According to DFT-r2SCAN, La2RhAl4Ge2 (I4/mmm, no. 139) has a length of lattice vector a of 4.304 Å, a lattice parameter c of 20.29 Å, a ρ of 5.600 g/cm³, a ⟨dNN⟩ of 2.719 Å and a minimum interatomic distance of 2.525 Å. According to vdW-DF2, substitutional Au on the Co site (Au_Co) in CoPtGe2 (P21/m, no. 11) (1 out of 8) (remark: doubtful: it includes the strain energy of another functional's geometry) has a substitution energy E_sub of 1.23 eV. At the r2SCAN0 level, ZnAl2Se2S2 (P-42m) shows a theoretical bandgap energy of 4.19 eV. According to DFT-r2SCAN, substitutional Li on the Au site (Li_Au) (8-fold site) in MgAu6 (P4/mmm, no. 123) (1 out of 24) has a D(E) averaged from about 0.4 eV below to about 0.4 eV above EF of 0.264 states/eV per atom. According to DFT-r2SCAN, a neutral Pt-on-Zn antisite (Pt_Zn) (12-fold site) in Pt5Zn6 (Immm, no. 71) (zinc-rich, 33 atoms/cell) has a defect formation enthalpy ΔHf of 2.42 eV. At the DFT-PBEsol level, a thin (100)-oriented layer of Sc4SiPS2 (about 10 Å thick, with indium in place of the outermost scandium) shows a ⟨dNN⟩ of 2.599 Å, a thickness between the outermost atoms of 9.463 Å and a shortest interatomic distance between a substituted site and the remainder of the film of 2.554 Å. According to HISS, a Cd2HgSe2Te(010) slab (Cm, no. 8) (6.6 Å thick film) has a theoretical bandgap energy of 2.28 eV. At the DFT-PBEsol level, a CoPt3Ni3(010) slab (Imm2, no. 44) (7.2 Å thick film) shows a ⟨dNN⟩ of 2.480 Å, a film thickness t from the outermost nuclear positions of 5.783 Å and a minimum interatomic distance of 2.341 Å. At the N12 level, HfZrCoSi2 (I-4m2, no. 119) shows a D(E) averaged from about 0.4 eV below to about 0.4 eV above EF of 0.828 states/eV per atom, a spin polarisation near the Fermi level of 9.48 % and a largest on-site spin moment of 0.672 Bohr magnetons. According to optB86b-vdW, PbCd3Se4 (Cm, no. 8) (remark: doubtful: it includes the strain energy of another functional's geometry) has a ΔHf of -0.48 eV atom⁻¹. According to BLYP, a (010) film of Ca2Pt2Cd (about 9 Å thick, with Au for the outermost Pt) (remark: doubtful) has a D(E) averaged from about 0.2 eV below to about 0.2 eV above EF of 0.508 states/eV per atom. At the DFT-HSE06 level, a Ni5Ga2Sb(100) slab (I4/mmm, no. 139) (7.5 Å thick film) (remark: doubtful: it includes the strain energy of another functional's geometry) shows a surface energy of 1.49 J m⁻². According to PBEsol+U, V substituting for Cr in K2Cr2O7 (C2/c) (1 in 8) has a total magnetic moment per cell of 1 Bohr magnetons and a largest on-site spin moment of 0.587 Bohr magnetons. According to HSE06+D3, diindium pentatelluride (In2Te5) (C2/m, no. 12) has a length of lattice vector a of 13.86 Å, a unit-cell parameter b of 4.307 Å, a lattice parameter c of 10.12 Å, a ρ of 5.814 g/cm³, a ⟨dNN⟩ of 2.804 Å and a β (conventional cell) of 124.9 degrees. According to DFT-HSE06, WMoRuPt (Pmmm, no. 47) has a volume per atom of 14.7 Å^3/atom. At the DFT-HSE06 level, a Cs2NbCl4I2(100) slab (I4/mmm, no. 139) (15.4 Å thick film) shows a workfunction of 4.50 eV.